Crystal & Symmetry & Case & Functional & γ_surf [J/m^2] \\
\hline
MgZn2O3 & Pmn21 & (100) surface, 9.7 Å film & GGA-PBEsol & 1.2 \\